At the r²SCAN level, the fcc Ti(1 0 0) surface shows a work function of 4.01 eV. In the lab, Ti (P63/mmc) shows a work function of 4.09 eV (thermionic emission).